Calculated properties

Q: What does DFT-r2SCAN give for a (110)-oriented MnFe2Sn3 surface [Cmmm]?
A: The vacuum work function is 4.33 eV.

Task: estimate the DFT-r2SCAN result for CuMg8Zn6AlSe16 [I-42m].
Answer: crystallographic density D_x 4.13 g/cm3 and cohesive energy per atom 3.32 eV/atom

Task: estimate the DFT-HSE06 result for SrNb2Se4 [P212121].
Answer: calculated direct gap E_g^dir 1.22 eV and calculated SOC-corrected band gap 1.10 eV

Q: What does DFT-HSE06 give for Mg4Al6OS12 [I-43m]?
A: The calculated energy band gap is 2.78 eV.

Q: What does DD-r2SCANH with spin-orbit coupling give for Rb16K16NaO8Cl15 [P2]?
A: The calculated energy band gap is 2.78 eV.

Q: What does r2SCAN+U+rVV10 give for a (110)-oriented ZnV2O6 surface [C2/c]?
A: The E_surf is 0.47 J/m².

Task: estimate the DFT-r2SCAN result for a neutral vacancy on the N sublattice (V_N) in Ti4MoN5 [I4/m].
Answer: ΔM_tot per vacancy 0.00 μB

Q: What does DFT-r2SCAN give for a (10-10)-oriented CaZrSb2 surface [P-3m1]?
A: The vacuum work function is 4.53 eV.

Q: What does DFT-r2SCAN give for a neutral vacancy on the O sublattice (V_O) in Y2GeO5 [C2/c] (O-rich)?
A: The ΔE_f is 4.14 eV.

Task: estimate the band alignment in G0W0 (on r2SCAN's bands) result for a (001)-oriented Na3Pr2YO6 surface [Fddd] (against: Si) (remark: 4f levels left out).
Answer: ionization energy (G0W0) 5.76 eV, EA (G0W0) -0.14 eV, electron barrier height Φ_e from silicon at the most stable surface calculated with G0W0 4.75 eV, hole barrier height from Si (G0W0, most stable facet) -0.18 eV and lowest carrier injection barrier from silicon in single-shot GW -0.18 eV

Task: estimate the r2SCAN, against HSE06's band edges result for a vanadium dopant on an Ac site in Ac2GaAlO6 [Fm-3m].
Answer: donor level below the CBM 3.76 eV, acceptor ionisation energy (E_A − E_V) 3.13 eV and depth ΔE of the deepest defect level from the closer of E_c and E_v 2.42 eV

Task: estimate the DFT-r2SCAN result for FeNi2Rh3 [Cmmm] (remark: the magnetic order is undecided).
Answer: largest local moment 3.31 μB, magnetization 1.09 T, absolute spin polarisation at the Fermi level 33 % and energy by which FM order is favored over the best competing order 7 meV per magnetic atom

Q: What does DFT-PBEsol give for a (001)-oriented Ti4V20W11Ag5 surface [P4/mmm]?
A: The E_surf is 1.06 J/m².

Task: estimate the r2SCAN+rVV10 result for RbGa6Ge [R-3m].
Answer: crystallographic density D_x 5.30 g/cm3, formation energy ΔE_cp relative to the most competing phases 51 meV/atom, cohesive energy per atom 2.97 eV/atom and N(E_F) 0.31 per eV per atom

Task: estimate the DFT-r2SCAN result for NiPt2P6 [P-3].
Answer: crystallographic density D_x 7.82 g/cm3, formation energy ΔE_cp relative to the most competing phases 23 meV/atom and cohesive energy per atom 4.69 eV/atom

Task: estimate the DFT-r2SCAN result for a (0001)-oriented HgHf2Zr2N3 surface [P63/mmc].
Answer: E_surf 1.61 J/m²

Task: estimate the r2SCAN+rVV10 result for YAgHfTe4 [P2/m].
Answer: total magnetic moment per atom 0.00 μB/atom

Task: estimate the DFT-r2SCAN result for a (110)-oriented Li3In17N18 surface [Pm].
Answer: E_surf 1.48 J/m²

Task: estimate the r2SCAN+rVV10 result for Ga2AlS4 [P-3m1].
Answer: crystallographic density D_x 3.43 g/cm3

Q: What does r2SCAN+rVV10 give for a (102)-oriented Al4GeSiTe2 surface [I-42m]?
A: The VBM depth below vacuum is 5.15 eV.

Task: estimate the DFT-r2SCAN result for CaNi4Sb2 [I4/mcm].
Answer: crystallographic density D_x 7.60 g/cm3, formation energy ΔE_cp relative to the most competing phases 15 meV/atom, cohesive energy per atom 4.06 eV/atom and N(E_F) 0.57 per eV per atom

Q: What does r2SCAN, with faces that a learned potential relaxed and DFT didn't give for KGaTi3O8 [P2/m]?
A: The 5 nm particle formation energy from slabs optimized with a machine learning potential rather than DFT is -2.873 eV/atom.

Q: What does DFT-r2SCAN give for the (2-1-11) surface of Ba3MgSi2O8 [P-3] (remark: may be polar)?
A: The E_surf is 1.12 J/m².

Task: estimate the r2SCAN+rVV10 result for a (01-11)-oriented Mg2SI2 surface [P-3m1].
Answer: E_surf 0.26 J/m²